[r²SCAN] Mg at the coincidence interface of Cu(111) with bcc Ta(110), one solute atom per 0.78 nm², matched at 14:10 surface cells, rotated by 10.2°, Ta strained by 3.1% and -2.7% (remark: not checked against measurements; an idealized interface, with no sites tried inside the Ta; the conductor would break within itself first): solute energy on the Ta cleavage surface minus that on a substitutional site in bulk Cu (negative means segregation) = -0.38 eV